SrPb3 in Pm-3m, -1% equibiaxial strain in (001)
functional: r2SCAN
density: 9.456 g cm⁻³
average nearest-neighbor distance ⟨dNN⟩: 3.506 Å
shortest center-to-vertex distance in the Pb coordination polyhedron: 3.506 Å
longest Pb bond length in the first coordination shell: 3.544 Å
strain along the (001) plane normal: 1.130 %

hexagonal boron nitride, -4.5% equibiaxial strain in (0001)
functional: rev-vdW-DF2
remark: doubtful
hole effective mass (harmonic mean over directions): 0.931 m₀